Computed values

formula, symmetry, case, experimental value, functional, remark, result
BaAg2HfSe4 (001), I222, 8.5 Å film, -, rMS-RPBEl, doubtful: it includes the strain energy of another functional's geometry, surface energy 0.08 J/m²
BaCa2Au2, Cmc21, "(110) surface, 8.3 Å film", -, r2SCAN, doubtful, density of states within about 0.2 eV of the Fermi level 0.778 states/eV per atom
SnGeSe2, -, "neutral V_{Sn} (site 2 of 2) in a sheet, 32-atom cell", -, PBEsol, doubtful, work function 4.75 eV
hexagonal perovskite Ba5Nb4O15, -, "Cd_{Nb} (3-fold site), 1 in 4", -, SevenNet-l3i5 (machine-learned potential), -, substitution energy 10.25 eV
MoZnInF6 (11-20), P312, 11.0 Å film, -, r2SCAN+rVV10, doubtful: it includes the strain energy of another functional's geometry, surface energy 0.61 J/m²
Sc3Cu4Si4, C2/m, -, -, r2SCAN, -, density of states within about 0.4 eV of the Fermi level 0.237 states/eV per atom
Y2Pt3PdGa4, P-4m2, "neutral V_{Y}, 30-atom cell", -, r2SCAN+SOC, -, density of states within about 0.4 eV of the Fermi level 0.517 states/eV per atom
nickel orthogermanate, Fd-3m, -, "ordered moment = 2.2 μB (spinel, for Ni, neutron diffraction)", HSE06, -, calculated widest gap near the Fermi level 3.789 eV; calculated gap between filled and empty levels 3.789 eV; largest spin moment on one atom 1.740 μB
InGa4BAs6, P-4m2, "Al substituting for In, 1 in 4", -, DD-PBE0, -, calculated widest gap near the Fermi level 0.763 eV; calculated gap between filled and empty levels 0.763 eV
Mg4Ag3Ga, P4/mmm, "Sn_{Mg} (8-fold site), 1 in 16", -, r2SCAN, -, lattice constant a 3.364 Å; lattice constant c 12.94 Å; mean distance from the doped site to its 8 nearest neighbours 2.966 Å; change in volume per atom 0.805 %
Mg2CdZnO4 (100), I-42m, 9.4 Å film, -, PBEsol, -, electron affinity 5.92 eV
LiScI4, C2/m, "Se_{I} (next to 1 Li and 2 Sc), 1 in 24", -, r2SCAN+D3(BJ), -, lattice constant a 15.38 Å; lattice constant b 4.103 Å; lattice constant c 7.240 Å; mean distance from the doped site to its 3 nearest neighbours 2.597 Å; change in volume per atom -1.476 %
CoCu2Al4 (110), C2/m, 7.9 Å film, -, rev-vdW-DF2, -, work function 4.43 eV
La2NiPtO6, C2/m, "neutral H_{i}, 30-atom cell, from the pure elements", -, r2SCAN, not the ground state, formation energy 1.23 eV
CdIn2S2Se2, C2, "neutral V_{In} (site 1 of 2), 35-atom cell, from the pure elements", -, r2SCAN, -, formation energy 5.48 eV
AuCuIn (110), I4mm, 9.6 Å film, -, LDA, doubtful: it includes the strain energy of another functional's geometry, surface energy 0.82 J/m²
Sr4Au2N (100), I4/mmm, 5.1 Å film, -, r2SCAN, -, surface energy 0.50 J/m²
Ca4SbTe2Br, Cccm, -, -, sX-LDA, -, calculated band gap 0.94 eV
La2Ni4GaSi3, P-4m2, "neutral V_{Ni} (site 3 of 3), 30-atom cell, from the pure elements", -, TM, doubtful: it includes the strain energy of another functional's geometry, formation energy 1.50 eV
ScZrNi4Al2, P-6m2, -, -, PET-OMat-S (machine-learned potential), -, formation energy -0.62 eV per atom
Zr3SeTe5, P3m1, "neutral H_{i}, 36-atom cell, from the pure elements", -, MACE-MPA-0 (machine-learned potential), doubtful: it includes the strain energy of another functional's geometry, formation energy 0.54 eV
Y5Ru4Ga, P4/mmm, "neutral V_{Y} (14-fold site), 40-atom cell", -, r2SCAN, doubtful: a label or description may not fit the structure that was computed, mean outward shift of the defect site's first shell of neighbours -0.213 Å
BaAu2InSn, I-4m2, "(100) surface, 6.9 Å film", -, LDA, doubtful: it includes the strain energy of another functional's geometry, surface energy 0.84 J/m²
Pd8AgZn2 (001), Immm, 11.9 Å film, -, r2SCAN, -, work function 4.94 eV